AlCl3* on Al/Ni-terminated NiAl(110) bearing 2.4 pre-adsorbed 1-dimethylamino-2-propoxide (dmap) ligands per nm², 1.64 nm² cell, dmap: 1-dimethylamino-2-propoxide; RPBE//rev-vdW-DF2 (remark: the same calculation in rev-vdW-DF2 missed its lab check on clean surfaces; the layer has a lower arrangement that the search missed; the clean surface's cell may differ in width); change in adsorption energy from the clean surface (positive if weaker) -0.40 eV
(001)Si/Si4O5N2 structure, added P atom (bonded to 3 Si at 2.24 to 2.26 Å; 0.9 Å into the Si from the interface) at a Si dangling bond (backed by three Si, a centre of the Pb family) with P in place of the Si (charge 0; 0.9 Å into the Si from the interface) in a stack; HSE06 hybrid DFT (remark: one small model of the interface); intrinsic-atomic-orbital (IAO) charge of P (ground state) -0.38 e
non-crystalline Ga-Zn oxide of metal composition Ga:Zn = 2:1, O atom (bonded to 2 Ga and 1 Zn at 1.83 to 1.94 Å), pristine, quenched model 5; LAK on r²SCAN geometries (remark: such values missed their lab check; a learned potential made the glass); quadrupole coupling C_Q of ¹⁷O 4.85 MHz
Si-rich hydrogenated amorphous silicon nitride (a-SiN:H, 13 at.% H, Si52N56H16 supercell), reaction Si-Si + NH3 → Si-NH2 + H-Si of one molecule with one Si-Si bond, avg. over 3 typical bond sites; rev-vdW-DF2 on r²SCAN+rVV10 geometries (remark: barely checked against measurements; the glass is a bond-switching model; probably about 0.2 eV too low, to judge by coupled cluster on molecules; many such bonds gave no path; at some sites a higher saddle may lie on the way; at some sites it includes the molecule's move from another atom, where it may react more easily); activation barrier (from the molecule's lowest state beside the bond) 2.00 eV